unsupported 6-cation-layer (001) slab cleaved from ferroelectric o-Hf0.5Zr0.5O2 (Pca21), slab with 2 O replaced per side in a 26 Å² cell (2 F per replaced atom), c as the polar axis, Hf planes alternating with Zr planes, positive/negative faces defined as cut by r2SCAN+rVV10 (remark: not checked against measurements; the film left that phase as it relaxed, and what it became depends on the search) → interlayer relaxation between cation layers 1 and 2 relative to the bulk (numbered from the positive polar surface) 11.4 %, interlayer relaxation between cation layers 2 and 3 relative to the bulk (numbered from the positive polar surface) -8.1 %, interlayer relaxation between cation layers 3 and 4 relative to the bulk (numbered from the positive polar surface) 11.6 %, interlayer relaxation between cation layers 4 and 5 relative to the bulk (numbered from the positive polar surface) -8.1 %, interlayer relaxation between cation layers 5 and 6 relative to the bulk (numbered from the positive polar surface) 11.4 %
substrate-free ZrO2 film 5 cation layers thick, cut parallel to the (101) plane of the non-polar Pbcn crystal, hkl relative to a 5.0 Å × 5.6 Å × 5.2 Å cell, unpassivated by r2SCAN+rVV10 (remark: this method missed its lab check; the Pbcn crystal isn't quite a minimum; the film left that phase as it relaxed, and what it became depends on the search) → interlayer relaxation between cation layers 1 and 2 relative to the bulk (numbered from the surface with the higher vacuum level) -47.7 %, interlayer relaxation between cation layers 2 and 3 relative to the bulk (numbered from the surface with the higher vacuum level) 21.4 %, interlayer relaxation between cation layers 3 and 4 relative to the bulk (numbered from the surface with the higher vacuum level) -3.3 %, interlayer relaxation between cation layers 4 and 5 relative to the bulk (numbered from the surface with the higher vacuum level) -24.9 %